## ScPdGa5 (#123)
r2SCAN results
450 nm reflectance: 63 %
550 nm reflectance: 62 %
633 nm reflectance: 62 %
650 nm reflectance: 62 %

## DyZnAl (#194)
r2SCAN results
450 nm reflectance: 35 %
550 nm reflectance: 43 %
633 nm reflectance: 51 %
650 nm reflectance: 53 %

## LaNiGa (C2/m)
r2SCAN results
450 nm reflectance: 51 %
550 nm reflectance: 51 %
633 nm reflectance: 53 %
650 nm reflectance: 54 %

## RuRhP (#216)
r2SCAN results
450 nm reflectance: 49 %
550 nm reflectance: 48 %
633 nm reflectance: 52 %
650 nm reflectance: 53 %

## ZrMoAl (#74)
r2SCAN results
450 nm reflectance: 56 %
550 nm reflectance: 58 %
633 nm reflectance: 60 %
650 nm reflectance: 61 %

## BaCuAgGe2 (#119)
r2SCAN results
450 nm reflectance: 45 %
550 nm reflectance: 40 %
633 nm reflectance: 44 %
650 nm reflectance: 43 %

## AgBi2GeTe4 (#10)
r2SCAN+rVV10 results
450 nm reflectance: 77 %
550 nm reflectance: 74 %
633 nm reflectance: 71 %
650 nm reflectance: 71 %

## SrInSn (P-6m2)
r2SCAN results
450 nm reflectance: 41 %
550 nm reflectance: 48 %
633 nm reflectance: 41 %
650 nm reflectance: 39 %

## La2Pd4ZnGa3 (#115)
r2SCAN results
450 nm reflectance: 43 %
550 nm reflectance: 57 %
633 nm reflectance: 61 %
650 nm reflectance: 61 %

## AgIn4Bi (#12)
r2SCAN results
450 nm reflectance: 79 %
550 nm reflectance: 81 %
633 nm reflectance: 81 %
650 nm reflectance: 81 %

## La4Sn (Imma)
r2SCAN results
450 nm reflectance: 57 %
550 nm reflectance: 61 %
633 nm reflectance: 63 %
650 nm reflectance: 63 %

## AcSbS (#129)
r2SCAN+rVV10 results
450 nm reflectance: 30 %
550 nm reflectance: 37 %
633 nm reflectance: 51 %
650 nm reflectance: 55 %

## Y2PdGa (P21/m)
r2SCAN results
450 nm reflectance: 41 %
550 nm reflectance: 53 %
633 nm reflectance: 59 %
650 nm reflectance: 60 %

## CaYMg2Au4 (P4/mmm)
r2SCAN results
450 nm reflectance: 57 %
550 nm reflectance: 74 %
633 nm reflectance: 80 %
650 nm reflectance: 81 %

## Mg2GaAl (#123)
r2SCAN results
450 nm reflectance: 83 %
550 nm reflectance: 78 %
633 nm reflectance: 74 %
650 nm reflectance: 72 %

## LaBi3 (Cmcm)
r2SCAN+rVV10 results
450 nm reflectance: 57 %
550 nm reflectance: 61 %
633 nm reflectance: 67 %
650 nm reflectance: 69 %

## Ca2Mn2Si2C (#139)
r2SCAN+rVV10 results
450 nm reflectance: 45 %
550 nm reflectance: 47 %
633 nm reflectance: 46 %
650 nm reflectance: 46 %

## Ca2NiRhGa (#44)
r2SCAN results
450 nm reflectance: 50 %
550 nm reflectance: 51 %
633 nm reflectance: 50 %
650 nm reflectance: 50 %

## Sc5Mg2Ir2Au (#127)
r2SCAN results
450 nm reflectance: 46 %
550 nm reflectance: 53 %
633 nm reflectance: 57 %
650 nm reflectance: 58 %

## ZrAu2Zn8 (Immm)
r2SCAN results
450 nm reflectance: 62 %
550 nm reflectance: 62 %
633 nm reflectance: 61 %
650 nm reflectance: 61 %

## HfIrPt (#63)
r2SCAN results
450 nm reflectance: 53 %
550 nm reflectance: 56 %
633 nm reflectance: 56 %
650 nm reflectance: 56 %

## HoAu3 (#59)
r2SCAN results
450 nm reflectance: 48 %
550 nm reflectance: 60 %
633 nm reflectance: 65 %
650 nm reflectance: 64 %

## Y6C3OS2 (#12)
r2SCAN results
450 nm reflectance: 28 %
550 nm reflectance: 30 %
633 nm reflectance: 31 %
650 nm reflectance: 31 %

## SrCaCu4Ge2 (#187)
r2SCAN results
450 nm reflectance: 42 %
550 nm reflectance: 48 %
633 nm reflectance: 57 %
650 nm reflectance: 59 %